In2SnSe (I-42d), (110) surface, sites: 1 by the study of adsorption in the RPA (on RPBE's orbitals and r2SCAN+rVV10's structures) -> RPA adsorption energy of H 0.63 eV
TiNbTc2 (Fm-3m, No. 225) by r²SCAN -> net magnetic moment μ 0.0 μ_B/atom
KCu2NbS4 (Ama2, No. 40) by HSE06 -> theoretical bandgap 2.7 eV
Ba5Ta4O15 (P-3m1, No. 164) by r²SCAN -> bulk elastic modulus 127 GPa
NaB6 (Pm-3m, No. 221) by r²SCAN -> shear modulus 88 GPa, modulus of elasticity 218 GPa
SrCuBi(11-24) surface (P6_3/mmc, No. 194) by r2SCAN+rVV10 -> ionization energy 3.6 eV
Gd3GaO (Pnma, No. 62) by r²SCAN -> shear modulus 35 GPa, modulus of elasticity 91 GPa
FePt3Sb8 (P2/m) by r²SCAN -> ρ 9.64 g/cm^3, E_hull (compound itself excluded from the hull) 32 meV per atom, cohesive energy 3.87 eV per atom, D(E_F) 0.21 per eV per atom
In2AlN3 (Cmc2_1, No. 36) by HSE06 -> theoretical direct band gap 2.06 eV, theoretical band gap with SOC 2.06 eV
Cd3PCl3 (P-3m1) by HSE06 -> theoretical bandgap 2.9 eV; vs experiment: Cd3PCl3 (phase not stated): optical gap 2.7 eV (UV-visible absorption)
Na2ZnGeO4 (Pc, No. 7) by derived from HSE06, and from the study of self-trapping (r2SCAN, with the carrier's self-interaction removed), with any spin-orbit correction -> theoretical band gap (including any spin-orbit correction) minus the self-trapped hole level depth 3.10 eV
MoRh16Pt7 (Cm) by r²SCAN -> shear modulus 139 GPa, modulus of elasticity 358 GPa